Computed values

DFT (r2SCAN) gives the (100) face of LiTmMo₂O₈ (space group P2/c, No. 13) a specific surface energy of 0.31 J/m2. r2SCAN+rVV10 gives the (01-12) face of BiScO₃ (space group R3c, No. 161) a specific surface energy of 0.92 J/m2. DFT (r2SCAN) gives the (021) face of La₂Pd₂Al (space group C2/c, No. 15) a specific surface energy of 1.04 J/m2. DFT (r2SCAN) predicts that the (100) face of NdIn₃Al₈Sb₁₂ (space group P1, No. 1) has a specific surface energy of 0.61 J/m2. DFT (PBEsol) gives the (110) face of YZr₂N₃ (space group I4/mmm, No. 139) a specific surface energy of 1.36 J/m2. DFT (r2SCAN) predicts that the (111) face of V₂₀PdSi₄C₇ (space group Cmm2, No. 35) has a specific surface energy of 2.68 J/m2. DFT (r2SCAN) gives the (211) face of AuAl₃₁ (space group Pm-3m, No. 221) a specific surface energy of 1.05 J/m2. DFT (r2SCAN) predicts that the (201) face of Sc₄Te₄Se (space group C2/m, No. 12) has a specific surface energy of 0.41 J/m2.